DFT results

- NaAuC2 (P4/mmm): HSE cell volume per atom 18.7 Å³/atom
- orthorhombic TiRuIrSn (Imm2, no. 44): r2SCAN+D3(BJ)-ATM cell volume per atom 15.5 Å³/atom
- monoclinic Cd2Pb2PAs3 (C2, no. 5): BEEF-vdW cell volume per atom 31.1 Å³/atom
- monoclinic Hf5Zr7Fe2Ni2 (C2, no. 5): PET-OMat-S (machine-learned potential) cell volume per atom 19.3 Å³/atom